First-principles data

Task: estimate the HSE06 result for the K_Sr defect in SrSc2O4 (strontium scandate) in Cmcm, No. 63 (1/6 substitution).
Answer: substitution energy 4.99 eV

Task: estimate the TM result for the Cl_Se defect (next to 3 Cd and 1 Zn) in ZnCd3Se2Te2 in Pm, No. 6 (1/8 substitution) (remark: doubtful: it includes the strain energy of another functional's geometry).
Answer: substitution energy 0.73 eV

Task: estimate the r2SCAN result for Ti substituting for In in YInO3 in P63cm (1 in 6).
Answer: substitution energy -3.20 eV

Task: estimate the r²SCAN+D3(BJ)-ATM result for Pt substituting for Ir in CuIrS2 in P21/m (1 in 8).
Answer: substitution energy 0.79 eV

Q: What does r2SCAN give for Mg substituting for Ag in Co2AgAl in P-6m2 (1 in 9) (remark: doubtful: it includes the strain energy of another functional's geometry)?
A: The substitution energy is -0.94 eV.

Q: What does MACE-MPA-0 (machine-learned potential) give for the As_Si defect (next to 4 Nb, 9 Si and 1 Ti) in Nb2TiSi6 in C222, No. 21 (1/24 substitution)?
A: The substitution energy is 0.43 eV.

Q: What does PBEsol give for the Ba_Mg defect in MgO2 (magnesium dioxide) in Pa-3, No. 205 (1/16 substitution)?
A: The substitution energy is 1.48 eV.

Task: estimate the HSE06 result for the Re_Ti defect in A15 IrTi3 (1/24 substitution).
Answer: substitution energy -0.75 eV

Q: What does SOGGA give for Be substituting for Fe in Fe3Ge in Pm-3m (1 in 24) (remark: doubtful: it includes the strain energy of another functional's geometry)?
A: The substitution energy is 0.31 eV.

Task: estimate the r2SCAN result for Cu substituting for In in In2S3 in R-3c (1 in 12).
Answer: substitution energy 2.76 eV

Task: estimate the HSE06 result for the Cd_Al defect (next to 8 Al, 2 Cu and 2 Ti) in Al9CuAgTi in P4mm, No. 99 (1/36 substitution).
Answer: substitution energy 0.47 eV

Task: estimate the r2SCAN result for the Li_Pt defect in L12 AlPt3 (1/24 substitution).
Answer: substitution energy -0.53 eV

Task: estimate the SevenNet-l3i5 (machine-learned potential) result for the Se_O defect in AgSO4 (silver(II) sulphate) in I-4, No. 82 (1/16 substitution).
Answer: substitution energy 1.42 eV

Q: What does vdW-DF3-opt1 give for Sn substituting for Al in ScAgZnAl in F-43m (1 in 8)?
A: The substitution energy is 0.51 eV.

Task: estimate the PET-OMat-S+D3(BJ) (machine-learned potential) result for the Si_As defect (next to 1 Al and 3 In) in Al3In2As2Sb3 in Cm, No. 8 (1/6 substitution).
Answer: substitution energy 1.34 eV

Q: What does vdW-DF-cx give for the Mo_W defect in W2NaRb3O8 in P-3m1, No. 164 (1/6 substitution) (remark: doubtful: it includes the strain energy of another functional's geometry)?
A: The substitution energy is 0.57 eV.

Q: What does r2SCAN give for the P_S defect (site 2 of 3) in enargite Cu3AsS4 (1/16 substitution)?
A: The substitution energy is 0.91 eV.

Task: estimate the r2SCAN result for the Ti_V defect in VCu3S4 in I-42m, No. 121 (1/4 substitution).
Answer: substitution energy -0.95 eV

Task: estimate the r²SCAN+SOC result for Li substituting for Au in ZrAuAl2 in P4/mmm (1 in 8) (remark: doubtful: it includes the strain energy of another functional's geometry).
Answer: substitution energy 1.12 eV

Q: What does MACE-MPA-0 (machine-learned potential) give for C substituting for Ge (site 2 of 7) in Sn2Si5Ge7 in P1 (1 in 14)?
A: The substitution energy is 1.31 eV.

Q: What does r²SCAN+D3(BJ) give for the I_Se defect (site 1 of 8) in MoWTa2Se8 in P3m1, No. 156 (1/24 substitution)?
A: The substitution energy is 0.27 eV.

Q: What does PBEsol give for the P_Ge defect in Si7C5Ge2 in Imm2, No. 44 (1/4 substitution)?
A: The substitution energy is -0.69 eV.

Q: What does HSE06 give for Cu substituting for Ni in MgNiAu6 in P4/mmm (1 in 4)?
A: The substitution energy is -0.73 eV.

Q: What does PBEsol give for the B_C defect in SnV4C2Se in P-6m2, No. 187 (1/8 substitution)?
A: The substitution energy is 0.29 eV.